Computed values

[DFT-r2SCAN] Sr2Se3 (space group I4_1md, tetragonal), 1 GPa: wavenumber of the lowest-lying optical phonon at the Brillouin zone centre (negative if imaginary) = 19.54 cm^-1
[DFT-PBEsol] Sc3HfSn2N2 (space group P3m1, trigonal): wavenumber of the lowest-lying optical phonon at the Brillouin zone centre (negative if imaginary) = 63.82 cm^-1, phonon-induced electrical resistivity parallel to the basal plane at 300 K = 12.40 μΩ-cm, phonon-limited electrical resistivity ρc at 300 K = 72.94 μΩ-cm, electron-phonon coupling constant λ = 0.253, conduction-electron mean free path at 300 K = 10.48 nm
[DFT-r2SCAN] RbAgGaF5 (space group Pmmm, orthorhombic), fixed RbKGaF5 cell: wavenumber of the lowest-lying optical phonon at the Brillouin zone centre (negative if imaginary) = -51.87 cm^-1, mean electronic dielectric constant ε∞ = 2.120, mean long-wavelength refractive index = 1.456
[DFT-PBEsol] Zr3IrCuNiAl3 (space group P-6): wavenumber of the lowest-lying optical phonon at the Brillouin zone centre (negative if imaginary) = 133.4 cm^-1, phonon-induced electrical resistivity parallel to the basal plane at 300 K = 397.6 μΩ-cm, phonon-limited electrical resistivity ρc at 300 K = 18.55 μΩ-cm, electron-phonon coupling constant λ = 0.316, conduction-electron mean free path at 300 K = 6.690 nm
[PET-OMAD-S (machine-learned potential)] LaPtZn (space group P-6m2, hexagonal) (remark: doubtful: it relaxed to a cell whose proportions differ from the given one's by over 8%): wavenumber of the lowest-lying optical phonon at the Brillouin zone centre (negative if imaginary) = 74.65 cm^-1
[DFT-HSE06] 211 MAX phase V2AlC, +4.5% uniaxial deformation along [1-100], cell otherwise fixed: wavenumber of the lowest-lying optical phonon at the Brillouin zone centre (negative if imaginary) = 108.4 cm^-1
[PET-OMat-S (machine-learned potential)] Ta2Ir (space group I4/mcm, tetragonal): wavenumber of the lowest-lying optical phonon at the Brillouin zone centre (negative if imaginary) = 67.79 cm^-1
[DFT-r2SCAN] dhcp Pd (space group P63/mmc), -0.8% uniaxial strain along [11-20]: wavenumber of the lowest-lying optical phonon at the Brillouin zone centre (negative if imaginary) = 46.34 cm^-1